Computed values

Compound	Case	Theory	Remark	Result
β-Ga$_2$O$_3$	substitutional arsenic impurity at the oxygen site, 3-coordinated O site shared by two Ga tetrahedra, net charge -1, arsenic shifted off the lattice site, phonon–carrier scattering omitted, N$_{defect}$ = 1×10^20 cm^-3, orientation-averaged	r2SCAN + T-matrix and Boltzmann transport	this method missed its lab check on dopants that give free carriers	κ$_L$ (300 K, defect mass perturbation only) 17.6 W/m-K
OH adsorbed on Si-terminated tetragonal MoSi2(112) precovered with 12.1 O per nm²	1.24 nm² cell	rev-vdW-DF2	this method missed its lab check on clean surfaces; the surface itself rearranges; the layer rearranges into a higher form than its reference, and a lower one may exist; the layer has a lower arrangement that the search missed; may include a further rebuilding of the surface	formation energy ΔE$_f$ with respect to gaseous H$_2$O and H$_2$ -1.75 eV; change in adsorption energy relative to the clean surface (positive = weaker binding) -0.41 eV